Computed values

Within DFT (r2SCAN), a (011̄2)-oriented surface of indium tantalum selenide InTa₄Se₈ in R3m is found to have a surface energy per unit area of 0.4 J/m^2.

Within r²SCAN+rVV10, the (11-1) surface of TlO(OH) in P21/c is found to have a surface energy per unit area of 0.8 J/m^2.

Within RPBE, a (0001)-oriented surface of CsPd₁₄AgBS₂ in P3 is found to have a surface energy per unit area of 0.2 J/m^2.

The (10-10) surface of TaW2Mo2 in R-3m was studied in DFT (r2SCAN), where its surface energy per unit area equals 3.5 J/m^2.